DFT results

1. gaseous SiF(NHMe)⁺, doublet, cation of: fluoro(methylamido)silicon: ωB97X-D3(BJ) E_ZPE 1.588 eV, lowest harmonic frequency 144 cm⁻¹, maximum harmonic wavenumber ν̃_max 3573 cm⁻¹
2. gaseous GeBr2I2, name: dibromodiiodogermane: ωB97X-D3(BJ) E_ZPE 0.100 eV, lowest harmonic frequency 61 cm⁻¹, maximum harmonic wavenumber ν̃_max 347 cm⁻¹
3. gaseous CrOF⁻, quintet, anion of: fluorooxochromium: ωB97X-D3(BJ) E_ZPE 0.098 eV
4. gaseous CuCl(PH3), name: chloro(phosphine)copper: ωB97X-D3(BJ) E_ZPE 0.784 eV, lowest harmonic frequency 84 cm⁻¹, maximum harmonic wavenumber ν̃_max 2522 cm⁻¹
5. gaseous ZrH3⁺, singlet, cation of: zirconium trihydride: ωB97X-D3(BJ) E_ZPE 0.442 eV
6. gaseous Si(NSi2H6)⁺, singlet, cation of: (disilylamido)silicon: ωB97X-D3(BJ) E_ZPE 1.571 eV
7. gaseous InMe3(thf), name: trimethyl(tetrahydrofuran)indium: ωB97X-D3(BJ) E_ZPE 6.154 eV
8. gaseous AlHMeCl⁻, doublet, anion of: chlorohydrido(methyl)aluminium: ωB97X-D3(BJ) E_ZPE 1.155 eV, lowest harmonic frequency 125 cm⁻¹, maximum harmonic wavenumber ν̃_max 3101 cm⁻¹
9. gaseous Sc(MeCp), name: (methylcyclopentadienyl)scandium: ωB97X-D3(BJ) E_ZPE 3.041 eV
10. gaseous In(iPr)3⁻, doublet, anion of: triisopropylindium: ωB97X-D3(BJ) E_ZPE 7.522 eV
11. gaseous SeCl(NCO)⁺, doublet, cation of: chloro(isocyanato)selenium: ωB97X-D3(BJ) E_ZPE 0.409 eV, lowest harmonic frequency 82 cm⁻¹, maximum harmonic wavenumber ν̃_max 2362 cm⁻¹
12. gaseous MoPhCl5⁺, doublet, rearranged, cation of: pentachloro(phenyl)molybdenum: ωB97X-D3(BJ) E_ZPE 2.703 eV